[DFT-PBEsol] zinc-blende CdS in F4̄3m, No. 216, substitutional iodine impurity at the sulfur site (I_S), x_I = 6.25%: computed maximum bandgap in the neighbourhood of the Fermi energy = 0.965 eV, computed energy gap between occupied and unoccupied states = 0.000 eV; vs experimental value: undoped CdS (sphalerite, F-43m): band gap 2.42 eV (298 K)
[PBE0] Cu2ZnO4 in I41/amd, Cd substituting for Zn, 1 in 4 (remark: not the ground state): computed maximum bandgap in the neighbourhood of the Fermi energy = 2.275 eV, computed energy gap between occupied and unoccupied states = 2.275 eV, total magnetization of the cell = 16 μB, maximum site-projected spin moment = 1.108 μB
[rev-vdW-DF2] ordered MoS₀.₂₅Se₀.₇₅Te in P1, No. 1: computed maximum bandgap in the neighbourhood of the Fermi energy = 0.522 eV, computed energy gap between occupied and unoccupied states = 0.522 eV
[TM] Bi₅SbS₄Te₅ in P1, No. 1: computed maximum bandgap in the neighbourhood of the Fermi energy = 0.632 eV, computed energy gap between occupied and unoccupied states = 0.632 eV